{"compound": "bare (0001) face of ruthenium", "system": "reaction hexyne → C6H9* + H* (by C-H scission; hexyne = 3-hexyne), in-plane cell area 1.01 nm²", "method": "r²SCAN+rVV10", "remark": "not checked against measurements", "reaction energy (from the separated reactants to the adsorbed products, with the surface annealed) [eV]": -3.83}